Ag at the [001] Σ13 (320) symmetric tilt grain boundary in fcc Cu, Cu substitutional site, 1.7 Å off the boundary plane, 1 solute/0.69 nm² | DFT-r2SCAN (remark: this method missed its lab check) | segregation energy from a substitutional site in bulk Cu (negative if bound): -0.33 eV